Computed values

At the DFT-r2SCAN level, MnBi (manganese bismuthide) (P4/mmm) shows a calculated Eg of 0.00 eV. Measurements on MnBi (low-temperature phase, NiAs type, P63/mmc) find a band gap of 0 eV (metallic, no gap). According to DFT-r2SCAN, Ag3 Hf1 O5 Rh1 (P31m) has a calculated Eg of 0.83 eV. According to DFT-HSE06, Fe3 O8 Re1 (P1) has a calculated Eg of 2.41 eV. At the r²SCAN+rVV10 level, Co2 Te3 (P6_3/mcm) shows a calculated Eg of 0.00 eV.